Simulation summary

crystal	space group	system	theory	remark	result
one tin atom substituting for silicon in the uppermost plane of the silicon-terminated (112) face of tetragonal WSi$_{2}$	-	-	RPBE on rescaled rev-vdW-DF2 geometries	the same calculation in rev-vdW-DF2 missed its lab check on pure metals	E$_{sub}$ (Sn replacing Si, solid α-Sn and solid Si references) -0.47 eV; segregation energy E$_{seg}$ with respect to the same type of site at a depth of 4.4 Å (negative if this site is favoured) -2.65 eV
ordinary-density a-SiO$_{2}$ constructed with a bond-switching algorithm	-	reaction Si-O + NH3 → Si-NH2 + H-O of one molecule with one Si-O bond, a single typical 1.61 Å bond between the attacked Si (bound to 4 O) and the leaving O (bound to 2 Si, bond angle 146°)	PBE0-D3(BJ) on r²SCAN+rVV10 geometries	not checked against measurements; the glass is a bond-switching model; other bonds change too	encounter complex energy relative to the infinitely separated molecule and glass -0.09 eV
cyclo[C(C(CH)(CH$_{2}$))CCHC(CH$_{3}$)CHCH]* + O* → cyclo[C(C(CH)(CH$_{2}$))CCHC(CH$_{2}$)CHCH]* + OH* on Ru(10-15)	-	-	harmonic transition-state theory on RPBE//rev-vdW-DF2	-	log10(k$_{f}$/s⁻¹) at 200 °C, per site at unit coverages -4.1; log10(k$_{f}$/s⁻¹) at 300 °C, per site at unit coverages -1.1; log10(k$_{f}$/s⁻¹) at 400 °C, per site at unit coverages 1.0; log10 of the backward rate constant in site⁻¹ s⁻¹ at 300 °C and unit coverages -0.7
perovskite SrTiO3 with 1 Si for Ti in 8 formula units	-	stress-free, space group R-3	PBEsol	not checked against measurements	lowest zone-centre optical mode frequency (40-atom cell, LO–TO splitting neglected) 40 cm^-1; Gamma-point frequency of the top optical branch (40-atom cell, nonanalytic term omitted) 835 cm^-1
the reaction Al(C2H5)2(acac)* → Al(C2H5)2* + acac* on Al/Ni-terminated NiAl(110)	-	acac: acetylacetonate	rev-vdW-DF2	DFT didn't follow the whole path	d(Al–O) at the transition state for the bond being cleaved 2.85 Å; imaginary frequency of the transition state (magnitude, rigid slab) 47 cm^-1; Bader charge on the adsorbate in the transition state (net) -1.10 e; zero-point energy correction to the forward activation energy -0.04 eV
scandium-doped wurtzite GaN (50% of cation sites)	-	(0001) film under -2% biaxial strain, one quasirandom Ga$_{24}$Sc$_{24}$N$_{48}$ supercell, lowest of the unconstrained polarization-reversal paths found, 48 f.u. reversed	r²SCAN+rVV10	not checked against measurements	switching barrier E$_{b}$ 78.6 meV per formula unit
indium gallium zinc oxide	R3m, rhombohedral	As$_{\mathrm{O}}$ center, site 3a, local environment Ga: 1, Zn: 3, mean bond length at the site 1.98 Å	DD-RSH-CAM	this method missed its lab check on levels	full width at half maximum of the emission band at 300 K for hole capture at charge -1 0.54 eV
Ni_6 cluster on monolayer MoSe$_{2}$	-	most stable cluster geometry obtained, surface reaction not included	HSE06+D3(BJ)//r²SCAN+rVV10	the same calculation in r2SCAN+rVV10 missed its lab check	energy per atom to break the cluster up completely into isolated adatoms on the surface 0.27 eV; cluster binding energy per atom with respect to atoms in vacuum (> 0 if bound) 2.39 eV
Si(100)-(2×1), with one NH2 and one H on each dimer, and every NH2 on the same side of the row	-	band of the Mo-N stretch of NH bonded to Mo and Si (mixed with the Si-N stretch of NH bonded to Mo and Si; one mode per cell) at the reacting site after the step N-H* + MoO2Cl2 → N-MoO2Cl* + HCl, 1.2 nm² cell	PBEsol	the product may have lower forms	mean length of the bonds involved in the stretch 1.899 Å
amorphous HfO$_{2}$ capacitor with TiN(001) electrodes and 5.2 excess O atoms per nm²	-	O atom (bonded to 1 B at 1.38 Å and 2 Hf at 2.15 to 2.26 Å; bonded to the added B; 3.5 Å into the amorphous HfO2 from the electrode's outer plane) at interstitial B (2.4 Å into the amorphous HfO2 from the electrode's outer plane) in a stack	LAK ΔSCF on r²SCAN geometries	atoms' shifts narrowly missed their lab check; one small model of the interface; the stack has a lower, rebuilt form; includes a wider rearrangement of the stack; the oxide's binding energies are probably too high	O 1s CEBE (zero at E$_{F}$, scale calibrated to one measured line) 531.51 eV
CH$_{2}$CH adspecies on the Al termination of CuAl$_{2}$(001) (theta phase)	-	-	RPBE//rev-vdW-DF2	the same calculation in rev-vdW-DF2 missed its lab check	energy of formation from CH$_{4}$(g) and H$_{2}$(g) 1.92 eV
zircon-type hafnium silicate	-	La$_{\mathrm{i}}$ diffusion, path: the lowest for long-range travel along one line, charge +3	HSE06	not checked against measurements	activation energy for migration 1.62 eV; pressure derivative of the migration barrier, dE_m/dP 5.2 Å3; dE_m/dε for in-plane biaxial strain, (001) plane (ε > 0 in tension) -516 meV/%; (∂E$_{m}$/∂ε)_min over orientations, uniaxial stress along [100], tension positive -303 meV/%; upper limit over orientations of the slope of hopping barrier versus tensile strain, uniaxial loading along [100] -188 meV/%
non-crystalline Si$_{3}$N$_{4}$ functionalized with NH$_{2}$ at 4.3 groups/nm² and NH at 4.3 groups/nm²	-	F atom (in F5Mo; bonded to Mo; F-Mo 1.92 Å) of reacted MoF6 (split into F5Mo (on N) and F (on Si)), surface coverage 0.86 nm⁻²	r²SCAN+rVV10	one small patch, and a learned potential made the glass; the surface is metastable, as it has a lower form; other products may be lower	height above the topmost non-hydrogen atom of the adsorbate-free surface 1.7 Å
wurtzite GaN with In on 8.33% of the cation sites	-	(0001) film at -1% biaxial strain, one quasi-random Ga44In4N48 cell	LDA	the same calculation in r2SCAN+rVV10 missed its lab check	ion-clamped dielectric constant perpendicular to c 5.75; electronic dielectric constant along [0001] 6.02
non-crystalline In-Ga oxide of metal composition In:Ga = 1:1	-	O atom (neighbours In at 2.10 Å (which has 5 O), In at 2.22 Å (6 O), In at 2.30 Å (5 O), In at 2.35 Å (6 O); 2.99 Å from the defect) at an O vacancy holding one H (charge +1; as H on metal; the missing O was bonded to 2 In and 1 Ga; nearest metals In at 1.8 Å, In at 2.0 Å, Ga at 2.8 Å, In at 3.6 Å and Ga at 3.7 Å)	LAK ΔSCF on r²SCAN geometries	not checked against measurements; a learned potential made the glass; includes a lasting rearrangement of the glass; without the cell's charged background, about 0.2 eV higher per unit of positive charge	ΔBE(O 1s) relative to the O mean in the defect-free film -0.20 eV
TiNiGe	Pnma, orthorhombic	DFT-r2SCAN optimised structure, b$_{0}$ < a$_{0}$ < c$_{0}$	r²SCAN + Boltzmann transport with a constant relaxation time	this method missed its lab check on Hall coefficients for a constant mean free path; so anisotropic that a polycrystal's value can lie far from the mean	low-field ordinary Hall constant at 295 K for a field applied along the a direction (positive if hole-like) -157 ×10⁻¹⁰ m³/C; ordinary R$_{H}$ at 295 K (H ∥ b, low-field limit, negative if electron-like) 49.1 ×10⁻¹⁰ m³/C; ordinary weak-field Hall coefficient at 295 K with the field along the c axis (negative for electron-like carriers) 52.9 ×10⁻¹⁰ m³/C; direction-averaged ordinary low-field Hall coefficient R$_{H}$ at 295 K (negative for electrons) -18.3 ×10⁻¹⁰ m³/C